Computed values

Crystal & Space group & Method & Cell length a [Å] & c-axis length [Å] \\
\hline
tetragonal CuPd$_{8}$Nb$_{2}$Gd & I4/mmm & PBE+U & 4.008 & 24.33 \\